DFT-PBEsol predicts that VCrMnGe(110) surface in F$\bar{4}$3m (d$_{slab}$ = 6.1 Å) (remark: doubtful) has an E$_{surf}$ of 2.39 J m⁻².
DFT-r2SCAN predicts that Mg$_{3}$La$_{4}$Ge(110) surface in P4/mmm (d$_{slab}$ = 8.3 Å) has an E$_{surf}$ of 0.81 J m⁻².